Computed values

crystal  space group  theory  result
Bi2SnSr  P4/mmm  r²SCAN+rVV10  avg. Bader charge (Sr) 1.33 e; avg. Bader charge (Sn) -0.24 e; avg. Bader charge (Bi) -0.54 e
MnMg2Br6  P-31m  r²SCAN+U+rVV10  electron effective mass in the ab plane 2.4 mₑ
RhBaCsH6  F-43m  DFT-r2SCAN  distance between the nearest rhodium and hydrogen atoms 1.67 Å; distance between the nearest barium and hydrogen atoms 2.99 Å; distance between the nearest cesium and hydrogen atoms 2.99 Å
ZnRhY  Pnma  DFT-r2SCAN  volume per atom 18.7 Å³/atom
Sn6CaSr  R-3m  DFT-r2SCAN  R(450 nm) 70 %; R(550 nm) 71 %; R(633 nm) 72 %; R(650 nm) 72 %
Sc2PdZn16  R3m  DFT-r2SCAN  maximum ρλ over the transport axes 21.5 ×10⁻¹⁶ Ω m²
La2MgRh3Si4  P-4m2  DFT-r2SCAN  avg. Bader charge (La) 1.55 e; avg. Bader charge (Mg) 1.55 e; avg. Bader charge (Rh) -1.30 e; avg. Bader charge (Si) -0.19 e
Sm4Na5Si4O16F  I-4  DFT-r2SCAN  occupation n_5d per Sm atom 1.2; normalized first moment of the occupied Sm 5d projected density of states about the VBM -2.65 eV; occupation n_3p per Si atom 0.9; normalized first moment of the occupied Si 3p projected density of states about the VBM -3.49 eV; occupation n_2p per O atom 5.1; normalized first moment of the occupied O 2p projected density of states about the VBM -1.89 eV